Computed values

compound & space group & functional & result \\
\hline
Ti4Zn5Ga & C2/m & r2SCAN meta-GGA & volume per atom 15.2 A^3/atom \\
CaY2Pt2 & P4/mbm & r2SCAN meta-GGA & L* value 76; colour parameter a* 5; CIELAB b* 9; metric chroma C*ab 10 \\